First-principles data

Formula	Symmetry	System	Theory	Remark	Highest phonon wavenumber at q = 0 (without LO–TO splitting) [cm⁻¹]
LaIr5Al2	I4/mmm	on the lattice of LaPt5Al2	GGA-PBEsol	without LO-TO splitting	339